Calculated properties

Crystal & Space group & Method & Result \\
\hline
Ba2Pd3AgGa4 & P-4m2 & DFT-r2SCAN & Im ε$_{inter}$ at ħω = 3 eV 5.5; Im ε$_{inter}$ at ħω = 5 eV 4.6 \\
AsCoHf & #62 & DFT-r2SCAN & rigidity modulus 101 GPa; modulus of elasticity 257 GPa; Poisson's coefficient ν 0.28; ρ 11.8 g/cm^3; modulus of hydrostatic compression 194 GPa; elastic anisotropy (universal index) 0.12 \\
Co4(C2O4)(PO4)2·2H2O & P21/c & DFT-HSE06 & maximum absolute site-projected moment within Co spheres 2.61 μB \\
CsH3As4O12 & P1 & DFT-r2SCAN & hole effective mass at 6° from the a axis 6.2 m₀; m$_{h}$* at 6° from [01$\bar{1}$] 39 m₀ \\
Ga$_{2}$HfPd & #63 & DFT-r2SCAN & real part ε$_{1}$ of the complex permittivity for 633 nm light 2.1; imaginary part of the dielectric function at 633 nm 23 \\
Rb3La3HfS8 & R-3m & r²SCAN+rVV10 & heat of formation -2.1 eV atom⁻¹ \\
EuGdH$_{4}$ & #123 & DFT-r2SCAN & total magnetic moment per atom 2.4 μ_B/atom \\
orthorhombic lead magnesium tungstate & - & DFT-r2SCAN & electric field gradient V$_{zz}$ at Pb -19.5 ×10²¹ V/m²; lead electric field gradient (EFG) asymmetry parameter 0.37; electric field gradient V$_{zz}$ at Mg 0.99 ×10²¹ V/m²; magnesium electric field gradient (EFG) asymmetry parameter 0.32; magnitude of e²qQ/h at the Mg site 4.78 MHz; Mg NQR frequency ν$_{NQR}$ (highest line) 1.40 MHz \\